Simulation summary

Q: What does DFT (r2SCAN) give for a Ga atom (neighbours O at 1.78, 1.87, 1.87 and 1.94 Å; nearest metal Zn at 2.83 Å; 1.91 Å from the defect) at an O vacancy (charge +2; the missing O was bonded to 3 Ga; nearest metals Ga at 1.7 Å, Ga at 1.9 Å, Ga at 2.5 Å, Ga at 3.3 Å and Zn at 3.3 Å) in amorphous gallium zinc oxide with an atomic Ga:Zn ratio of 2:1 (remark: such values missed their lab check; a learned potential made the glass; includes a lasting rearrangement of the glass)?
A: The ⁷¹Ga C_Q is 13.3 MHz and the quadrupolar asymmetry parameter ηQ is 0.72.

Q: What does rev-vdW-DF2 give for Zn(C₂H₅)₂ on C₂H₅-precovered Ru(0001) (4.9 C₂H₅/nm²) (1.02 nm² cell) (remark: an adsorbed state may be short-lived; the layer has a lower arrangement that the search missed; the search may have missed a lower arrangement of the layer)?
A: The net atoms-in-molecules (AIM) charge of the adsorbate is -0.10 e, the adsorption-induced work function change is 0.25 eV and the top harmonic vibrational frequency of the adsorbed species is 3009 1/cm.